Simulation summary

GGA-PBEsol run on platinum diselenide (PtSe₂), neutral vacant selenium site (Va_Se) in a sheet, 36-atom cell, Pt-rich finished: ΔE_f = 1.5 eV